Calculated properties

Within r2SCAN+rVV10, (ethylcyclopentadienyl)(pyrrolyl)ruthenium adsorbed on bare Pt(111) surface (1.07 nm² surface unit cell) (remark: a lower, reacted state exists; its electronic state is in doubt) is found to have a closest approach of the molecule's N to any surface Pt atom of 2.04 Å and a net Bader charge of the adsorbed molecule of 0.24 e.